Simulation summary

| formula | space group | system | method | remark | formation energy [eV] |
|---|---|---|---|---|---|
| Ni3Sn2Sb2 | P1 | neutral Ni-on-Sb antisite (5-fold site), 35-atom cell, from the pure elements | MACE-MPA-0 (machine-learned potential) | - | 1.01 |
| ScLiC2O6 | R-3 | neutral C vacancy, 30-atom cell, from the pure elements | hybrid DFT (HSE06) | - | 7.87 |
| AlGa3N3P | P3m1 | neutral Al on the Ga site (site 2 of 6), 48-atom cell, from the pure elements | r2SCAN+D4 | - | -0.85 |
| Al2Ga3As4Sb | Cm | neutral Al vacancy (site 1 of 2), 30-atom cell, from the pure elements | hybrid DFT (HSE06) | doubtful: it includes the strain energy of another functional's geometry | 4.18 |